Computed values

the product complex of the gas-phase reaction Si(CH3)3(NHSi(CH3)3) + Si(OH)(OSiH3)3 → Si(CH3)3(OSi(OSiH3)3) + Si(CH3)3(NH2), singlet; second reactant: a molecular model of a lone silanol; surface modeled: silica by ωB97X-D3(BJ) -> H-N distance (bond that the reaction forms) 1.01 Å, H-N Mayer bond order (bond that the reaction forms) 0.94
the gas-phase reaction C6H5NH2 + SiCl(OSiH3)3 → HCl + Si(OSiH3)3(NHC6H5), second reactant: a molecular model of a chloride; surface modeled: silica by ωB97X-D3(BJ) -> H-N distance (reacting bond in the first reactant) 1.01 Å, H-N Mayer bond order (reacting bond in the first reactant) 0.98, Si-Cl distance (reacting bond in the second reactant) 2.06 Å, Si-Cl Mayer bond order (reacting bond in the second reactant) 1.12, Hirshfeld charge on the Si at the reaction site in the second reactant 0.57 e